Calculated properties

| crystal | space group | theory | result |
|---|---|---|---|
| monoclinic PdTi6S12 | C2/m | r2SCAN | interband ε2 (0.5 eV) 20; interband ε2 (0.75 eV) 18; interband ε2 (1 eV) 14; interband ε2 (1.25 eV) 11; interband ε2 (1.5 eV) 11; interband ε2 (2 eV) 13 |
| tetragonal SrPd2InSn | P4/nmm | r2SCAN | interband ε2 (0.5 eV) 78; interband ε2 (0.75 eV) 46; interband ε2 (1 eV) 26; interband ε2 (1.25 eV) 21; interband ε2 (1.5 eV) 14; interband ε2 (2 eV) 7.1 |
| La3Rh2Pd2Sn4 | Immm | r2SCAN | interband ε2 (3 eV) 11; interband ε2 (5 eV) 7.3 |
| tetragonal Ru2PdGa3 | P4/mmm | r2SCAN | interband ε2 (0.5 eV) 43; interband ε2 (0.75 eV) 30; interband ε2 (1 eV) 18; interband ε2 (1.25 eV) 15; interband ε2 (1.5 eV) 9.2; interband ε2 (2 eV) 12 |
| hexagonal Zr6AlTe2 | P-62m | r2SCAN | interband ε2 (3 eV) 16; interband ε2 (5 eV) 9.7 |
| rhombohedral SrCa2Mg9 | R-3m | r2SCAN | interband ε2 (3 eV) 4.5; interband ε2 (5 eV) 1.8 |
| CuPS | Pnma | r2SCAN | interband ε2 (3 eV) 12; interband ε2 (5 eV) 6.4 |
| tetragonal LaPd5Au2 | I4/mmm | r2SCAN | interband ε2 (0.5 eV) 6.2; interband ε2 (0.75 eV) 25; interband ε2 (1 eV) 40; interband ε2 (1.25 eV) 49; interband ε2 (1.5 eV) 30; interband ε2 (2 eV) 23 |
| Nb5Rh4Zn | P4/mmm | r2SCAN | interband ε2 (3 eV) 20; interband ε2 (5 eV) 14 |
| cubic TiRhZn2 | F-43m | r2SCAN | interband ε2 (0.5 eV) 16; interband ε2 (0.75 eV) 3.6; interband ε2 (1 eV) 16; interband ε2 (1.25 eV) 34; interband ε2 (1.5 eV) 28; interband ε2 (2 eV) 25 |
| tetragonal Pd4Pt4Au | I4/mmm | r2SCAN | interband ε2 (0.5 eV) 108; interband ε2 (0.75 eV) 62; interband ε2 (1 eV) 46; interband ε2 (1.25 eV) 36; interband ε2 (1.5 eV) 28; interband ε2 (2 eV) 19 |
| monoclinic Sc2MgHfP4 | P2/m | r2SCAN | interband ε2 (3 eV) 11; interband ε2 (5 eV) 9.6 |
| LaCu4P3 | P4/nmm | r2SCAN | interband ε2 (0.5 eV) 6.2; interband ε2 (0.75 eV) 7.2; interband ε2 (1 eV) 2.5; interband ε2 (1.25 eV) 6.1; interband ε2 (1.5 eV) 20; interband ε2 (2 eV) 19 |
| tetragonal Ti2NbRh2Al5 | P4/mbm | r2SCAN | interband ε2 (3 eV) 14; interband ε2 (5 eV) 11 |
| monoclinic Zr3PSe3 | P21/m | r2SCAN | interband ε2 (3 eV) 6.8; interband ε2 (5 eV) 9.5 |
| hexagonal Sc3Pd2AuIn3 | P-62m | r2SCAN | interband ε2 (0.5 eV) 13; interband ε2 (0.75 eV) 10; interband ε2 (1 eV) 25; interband ε2 (1.25 eV) 42; interband ε2 (1.5 eV) 36; interband ε2 (2 eV) 24 |
| tetragonal Sc5Ni4Ga | P4/mmm | r2SCAN | interband ε2 (3 eV) 13; interband ε2 (5 eV) 9.7 |
| tetragonal FeRuSi2 | P4/mmm | r2SCAN | interband ε2 (0.5 eV) 48; interband ε2 (0.75 eV) 29; interband ε2 (1 eV) 19; interband ε2 (1.25 eV) 13; interband ε2 (1.5 eV) 11; interband ε2 (2 eV) 13 |
| tetragonal Sr2PtSbN | P4/mmm | r2SCAN+rVV10 | interband ε2 (0.5 eV) 3.9; interband ε2 (0.75 eV) 4.9; interband ε2 (1 eV) 4.5; interband ε2 (1.25 eV) 5.0; interband ε2 (1.5 eV) 3.9; interband ε2 (2 eV) 4.1 |
| tetragonal Sr2Pt4AuSi3 | P-4m2 | r2SCAN | interband ε2 (0.5 eV) 77; interband ε2 (0.75 eV) 47; interband ε2 (1 eV) 31; interband ε2 (1.25 eV) 22; interband ε2 (1.5 eV) 19; interband ε2 (2 eV) 12 |
| Hf2Rh5AlB2 | P4/mbm | r2SCAN | interband ε2 (0.5 eV) 25; interband ε2 (0.75 eV) 25; interband ε2 (1 eV) 22; interband ε2 (1.25 eV) 19; interband ε2 (1.5 eV) 21; interband ε2 (2 eV) 18 |
| rhombohedral Sr2Pd15Bi2 | R-3m | r2SCAN | interband ε2 (0.5 eV) 88; interband ε2 (0.75 eV) 75; interband ε2 (1 eV) 53; interband ε2 (1.25 eV) 36; interband ε2 (1.5 eV) 29; interband ε2 (2 eV) 21 |
| rhombohedral Hf2AuAl3 | R-3m | r2SCAN | interband ε2 (0.5 eV) 49; interband ε2 (0.75 eV) 45; interband ε2 (1 eV) 30; interband ε2 (1.25 eV) 26; interband ε2 (1.5 eV) 24; interband ε2 (2 eV) 20 |
| rhombohedral NiFe(BO3)2 | R-3 | r2SCAN+U | interband ε2 (0.5 eV) 8.1; interband ε2 (0.75 eV) 6.2; interband ε2 (1 eV) 5.1; interband ε2 (1.25 eV) 2.8; interband ε2 (1.5 eV) 2.6; interband ε2 (2 eV) 1.6 |